First-principles data

## ordered In0.2Ga0.4Al0.4P in Imm2, #44
LDA results
me*: 0.29 m₀

## AgAl2Sc3Se8 in R3m, #160
r2SCAN results
me*: 0.26 m₀

## ordered GaP0.8As0.2 in Imm2, #44
LDA results
remark: doubtful
me*: 0.34 m₀

## Ag2CdZrO4 in I-4
optB86b-vdW results
remark: doubtful: the gap is so narrow that the bands may be inverted
me*: 0.45 m₀

## Al3As2P in Imm2, #44
rev-vdW-DF2 results
remark: doubtful
me*: 0.32 m₀

## Cu3PSe4 (copper selenophosphate) in I-42m, #121
r2SCAN results
remark: doubtful: the gap is so narrow that the bands may be inverted
me*: 0.35 m₀

## C5Si4Ti in R3m, #160
r2SCAN results
me*: 0.97 m₀

## ordered AlP0.5As0.5 in R3m, #160
TASK results
me*: 0.31 m₀